Computed values

Formula, Case, Functional, Remark, Result
amorphous Si3N4 with 4.3 NH2 and 4.3 NH per nm², "(ethylcyclopentadienyl)(pyrrolyl)ruthenium adsorbed on a full inhibitor layer of acetic acid (bound by AcOH + NH2* → C2H3O2* + NH3; 4.3 per nm²), 1.16 nm² cell", transition-state theory on r2SCAN+rVV10, not checked against measurements; one patch of a glass that a learned potential made; the slab has a lower form; with estimated vibrations, Arrhenius activation energy of molecular desorption (250 °C) 0.74 eV; log10 of the prefactor of molecular desorption in s⁻¹ (250 °C) 18.0; log10 of the rate constant of molecular desorption in s⁻¹ (150 °C) 9.1; log10 of the rate constant of molecular desorption in s⁻¹ (250 °C) 10.8; log10 of the rate constant of molecular desorption in s⁻¹ (350 °C) 11.9
amorphous SiO2 with 4.1×10¹⁴ OH/cm², "tetrakis(dimethylamido)zirconium adsorbed on a full inhibitor layer of (dimethylamino)trimethylsilane (bound by SiMe3(NMe2) + H* → SiC3H9* + C2H7N; 2.8 per nm²), less one molecule per cell,, A = 1.45 nm² per cell", transition-state theory on r2SCAN+rVV10, not checked against measurements; one patch of a glass that a learned potential made; the slab has a lower form; with estimated vibrations, Arrhenius activation energy of molecular desorption (250 °C) 0.66 eV; log10 of the prefactor of molecular desorption in s⁻¹ (250 °C) 19.0; log10 of the rate constant of molecular desorption in s⁻¹ (150 °C) 11.1; log10 of the rate constant of molecular desorption in s⁻¹ (250 °C) 12.6